Within HISS, substitutional nitrogen (N_O) near the interface in an amorphous HfO2-on-InGaZn4O7 stack, both layers amorphous (distance from interface 1 into the amorphous InGaZn4O7: 0.5 Å) (remark: one site in one model; its depth differs with its charge; the same calculation in HSE06 missed its lab check) is found to have a trap energy ET − EV for the +2/+1 transition, with respect to the a-InGaZn4O7 valence band of 2.23 eV.
Within optB88-vdW//rev-vdW-DF2, surface decomposition of Al(CH3)2ClI* to Al(CH3)2Cl* + I* on the Al termination of θ-CuAl2(001) (remark: the same calculation in rev-vdW-DF2 missed its lab check; the saddle has no imaginary mode on a rigid slab) is found to have a barrier height from the adsorbed reactant to the transition state of 0.13 eV.
TiCl4 adsorbed on fluorinated wurtzite ZnO(10-10), with 11.9 F per nm² (coverage 0.75 per nm², reacted: split into TiCl3 (on F, O and Zn) and Cl (on Zn), 1 Ti-Cl bond opened) was studied in r2SCAN+rVV10 (remark: not checked against measurements; the surface is metastable, as it has a lower form; other products may be lower), where its reactive adsorption energy relative to the gas-phase molecule (negative = exothermic) equals -2.28 eV.
Within rev-vdW-DF2 on r2SCAN+rVV10 geometries, one H2 molecule in amorphous SiO2 network averaging 1/6 OH group per Si atom (model stoichiometry Si36O75H6) (at the bottleneck of one simulation cell, in a ring of 9 Si and 9 O, centered 1.98 Å from the nearest atom of the unperturbed glass, shortest contact H–H 2.04 Å) (remark: not checked against measurements; the glass is a bond-switching model) is found to have a permeation energy barrier ΔE_perm (top of the easiest pathway through the glass, with the free gas as zero) of 0.49 eV and a migration barrier from the lowest-energy site to the highest saddle point on the most favorable path through the glass of 0.61 eV.
Within HSE06 on r2SCAN geometries, 3C-SiC (F-43m) with B on 6.25% of the Si sites (3.0×10²¹ cm⁻³) (periodic array of neutral dopants, at the undoped r2SCAN lattice, no spin-orbit coupling) (remark: this method missed its lab check) is found to have a calculated Δ(EC − EV) of the pristine host with the same density p of jellium-compensated holes of -0.011 eV, a m*h,opt of the undoped host at matched carrier density with jellium compensation of 0.692 m0 and an unscreened plasma energy of the pristine host with as many holes and a uniform compensating background charge of 2.46 eV.
Glide on (0001) with slip vector 1/3[2-1-10] in Hf (space group P6_3/mmc) was studied in LDA on r2SCAN geometries (remark: not checked against measurements; the true top may lie between two points), where its unstable stacking-fault energy, also relaxed sideways equals 428 mJ/m².
Al on Ga's site at the extrinsic stacking fault on (111) in GaAs (space group F-43m) (charge 0) was studied in r2SCAN (VASP), where its relaxation volume at a bulk-like site far from the fault plane equals 0.2 Å³.
the gas-phase reaction CdF2 → CdF + F was studied in a collision-limit estimate on CCSD(T)//PBE0-D3(BJ) (remark: not checked against measurements), where its upper limit of log10 k∞ (k∞ in s⁻¹) at 200 °C equals -29.9, its upper limit of log10 k∞ (k∞ in s⁻¹) at 300 °C equals -21.7 and its upper limit of log10 k∞ (k∞ in s⁻¹) at 400 °C equals -16.0.
Within DFT-HSE06, Ag on Zr's site in monoclinic ZrO2 (space group P21/c) (in its lowest form at each charge) (remark: not checked against measurements) is found to have a change in defect formation energy at -1.5% volumetric strain under hydrostatic deformation, charge state -3, Fermi level at the VBM of 221 meV, a change in defect formation energy at +1.5% volumetric strain under hydrostatic deformation, charge state -3, Fermi level at the VBM of -207 meV, a formation enthalpy change of the defect in charge state -3 with -2% equibiaxial strain in the (001) plane, Fermi energy at the valence-band edge of 703 meV, a formation enthalpy change of the defect in charge state -3 with +2% equibiaxial strain in the (001) plane, Fermi energy at the valence-band edge of -623 meV, a change in defect formation energy at -1% strain under uniaxial stress along [100], charge state -3, Fermi level at the VBM of 155 meV and a change in defect formation energy at +1% strain under uniaxial stress along [100], charge state -3, Fermi level at the VBM of -166 meV.
Within DFT-r2SCAN, an O atom (bonded to 1 In and 2 Ga; 2.80 Å from the defect) at an O vacancy (charge +2; the missing O was bonded to 1 In, 2 Ga and 1 Zn; nearest metals Ga at 2.3 Å, In at 2.4 Å, Ga at 2.5 Å, Ga at 2.8 Å and Zn at 2.9 Å) in InGaZnO4 with an amorphous structure (remark: not checked against measurements; a learned potential made the glass; without the cell's charged background, about 0.2 eV higher per unit of positive charge; with the core hole its sign may differ) is found to have a ΔEB(O 1s, initial state) with respect to the pristine-film O average of 0.60 eV and an initial-state contribution to the O 1s binding energy shift, referenced to the same atom with no defect present of 0.37 eV.
The reaction Ru(chd)(CO)3 → Ru(chd)(CO)2* + CO* (Ru(chd)(CO)3 = tricarbonyl(1,3-cyclohexadiene)ruthenium) on bare Mo(110) (1.12 nm² cell) was studied in rev-vdW-DF2//r2SCAN+rVV10 (remark: r2SCAN+rVV10 missed its lab check on barriers), where its activation barrier relative to the adsorbed state equals 0.40 eV and its transition-state energy referenced to the reactants at infinite separation equals -4.69 eV.
An isolated [10-10] nanowire with a diameter of 0.47 nm, made of Ru (space group P6_3/mmc) (6-atom repeat unit, axial transport at 300 K) was studied in PBEsol on rescaled r2SCAN geometries (remark: not checked against measurements), where its ballistic conductance Gb with EF shifted by -0.2 eV equals 3.72 G₀, its ballistic conductance Gb with EF shifted by -0.1 eV equals 3.60 G₀, its ballistic conductance Gb with EF shifted by +0.1 eV equals 2.84 G₀ and its ballistic conductance Gb with EF shifted by +0.2 eV equals 3.47 G₀.
Within HSE06 ΔSCF on r2SCAN geometries, In on Ga's site next to interstitial Ga in β-Ga2O3 (space group C2/m) (charge +1, on the Ga site with 6 O at 1.94 to 2.07 Å, atom: O with 3 Ga at 1.86 to 2.04 Å and 1 In at 2.20 Å, 2.0 Å from the defect) (remark: such values missed their lab check) is found to have an O 1s BE shift referenced to the same crystallographic site in the pristine host of 0.13 eV and an O 1s core-level shift with respect to the site-averaged pristine bulk value of 0.23 eV.
low-density a-SiO2 with one extra Zn atom (in the 0 charge state, mean over the most stable site of each cell) was studied in DFT-r2SCAN (remark: this method missed its lab check; the glass is a bond-switching model), where its shortest Zn–X distance (X = any atom) equals 3.62 Å.
the aqueous conversion of [MoO2(HPO4)(H2PO4)(OH)(H2O)]²⁻ (distorted octahedral, singlet, ligand bound by 2 phosphoryl O, protonated at phosphoryl O ×3) to [MoO2(HPO4)(H2PO4)(OH)]²⁻ (square pyramidal, singlet, ligand bound by 2 phosphoryl O, protonated at phosphoryl O ×3) (balanced by liquid water; ligand, in any protonation state: phosphate) was studied in r2SCAN-D4/SMD//B3LYP-D4 with no outer waters (remark: not checked against measurements), where its standard Gibbs energy change (ΔG°, 25 °C) equals 3.7 kJ/mol.
dissociative ionization of gaseous AlH2F into AlHF + H⁺ + 2 e⁻ by electron impact was studied in CCSD(T)//ωB97X-D3(BJ) (remark: not checked against measurements), where its thermodynamic threshold (T = 0 K) equals 17.20 eV.